Calculations on intermetallic Sr2Ir (I4/mcm) with DFT (r2SCAN) yield a formation energy of -0.12 eV per atom.

With DFT (r2SCAN), we obtain for Sc3InSe3S3 (R3) a formation energy of -1.69 eV per atom.